Computed values

Crystal  Space group  Case  Method  Result
CdZnAsCl  R3m  at 0.5 GPa  DFT-PBEsol  ΔV/V -1.647 %
In4PAs2Sb  Pmm2  +2.4% biaxial strain in the (001) plane, other dimensions held  mBJ  calculated band gap 0.23 eV